SiH2(NEt2)2 adsorbed on bare Ta(110), molecular adsorption, coverage 0.81 nm⁻² by r2SCAN+rVV10 (remark: at best metastable, as a reacted form is lower in r2SCAN+rVV10) => shortest Si-Ta bond length between adsorbate and surface 2.57 angstrom, shortest N-Ta bond length between adsorbate and surface 2.46 angstrom, shortest H-Ta bond length between adsorbate and surface 1.90 angstrom, largest Δd(Si-H) on adsorption 0.153 angstrom, largest Δd(Si-N) on adsorption 0.131 angstrom, largest Δd(C-N) on adsorption 0.039 angstrom